GGA-PBEsol predicts that rhombohedral FeSc3Se6 [R-3] has a K_0 of 61 GPa.